Computed values

L10 VRh, Co on the vanadium site (Co_V), substitution level 1/16 | SevenNet-l3i5 (machine-learned potential) | ΔE_sub 0.1 eV
LaYRu4 (space group F-43m), Co substituting for Ru, 1 in 16 | r²SCAN | ΔE_sub -0.1 eV
W3Mo2Ge2Si8 (space group C2/m), Zn on the Ge site (ZnGe), substitution level 1/6 | HSE (remark: doubtful: it includes the strain energy of another functional's geometry) | ΔE_sub 0.6 eV
MgCo6P4 (space group P-6m2), Te on the P site (TeP) (9-fold site), substitution level 1/12 | HSE (remark: doubtful: it includes the strain energy of another functional's geometry) | ΔE_sub 3.6 eV
Pb5SnS5Se (space group P3m1), Cl on the Se site (ClSe), substitution level 1/4 | r²SCAN+rVV10 (remark: doubtful) | ΔE_sub -0.4 eV
W2TiMoS8 (space group Pmm2), As on the S site (AsS) (next to 2 Mo and 1 W), substitution level 1/32 | r²SCAN+D3(BJ) | ΔE_sub 2.1 eV
delafossite LaCuO2 (space group R-3m), Na on the La site (NaLa), substitution level 1/8 | r²SCAN | ΔE_sub 7.4 eV
LaRh4Sn6 (space group I-42m), In on the Sn site (InSn) (site 1 of 2), substitution level 1/18 | rev-vdW-DF2 (remark: doubtful: it includes the strain energy of another functional's geometry) | ΔE_sub -0.4 eV
rock-salt gallium(II) telluride (space group Fm-3m), Pb on the Ga site (PbGa), substitution level 1/27 | r²SCAN | ΔE_sub 0.0 eV
Zn2SnSiP4 (space group I-4), In on the Si site (InSi), substitution level 1/5 | optB86b-vdW (remark: doubtful: it includes the strain energy of another functional's geometry) | ΔE_sub 1.0 eV
BaAu2GaGe (space group Cmme), Sn on the Ga site (SnGa), substitution level 1/6 | PET-OMAD-S (machine-learned potential) | ΔE_sub 0.0 eV
Y2AuZn5 (space group P21/m), Sn on the Zn site (SnZn) (6-fold site), substitution level 1/20 | SG4 (remark: doubtful: it includes the strain energy of another functional's geometry) | ΔE_sub -0.3 eV
GeSi5C5Sn (space group Pm), Sb on the Sn site (SbSn), substitution level 1/4 | SG4 (remark: doubtful: it includes the strain energy of another functional's geometry) | ΔE_sub 1.1 eV
Ga4AlP2Sb3 (space group Cm), N on the P site (NP) (next to 1 Al and 3 Ga), substitution level 1/6 | HSE | ΔE_sub 2.0 eV
Hf4IrPd (space group P4/mcc), Au on the Pd site (AuPd), substitution level 1/4 | PET-OMat-S (machine-learned potential) | ΔE_sub 0.4 eV
RbPt2Se3 (space group R-3m), S on the Se site (SSe), substitution level 1/12 | optPBE-vdW (remark: doubtful: it includes the strain energy of another functional's geometry) | ΔE_sub -0.2 eV